Simulation summary

1. Po3TeSe8 (P2/m): vdW-DF2 B_0 23 GPa